Within r²SCAN, Y2FeCuC in P4/mmm is found to have a σ_abs/V for a small spherical nanoparticle in water at λ = 400–700 nm of 17 μm²/μm³ and a σ_abs/V for a small spherical nanoparticle in water at λ = 700–1350 nm of 8.8 μm²/μm³.